Compound & Method & Remark & Binding energy [meV/Å²] & Spacing [Å] & Interface dipole [eV] \\
\hline
GeH on In2Se3-up & r2SCAN+rVV10 & unreliable, as it has next to no gap & 8.60 & 2.70 & -0.518 \\